Computed values

formula; space group; system; theory; minimum interatomic distance r_min for Ar-Ar pairs [Å]; closest Ar···W contact [Å]; minimum interatomic distance r_min for W-W pairs [Å]
cubic tungsten; Im-3m, #229; Ar randomly substituted for W, 6.0 defects per 100 lattice sites; DFT (PBEsol); 2.51; 2.42; 2.48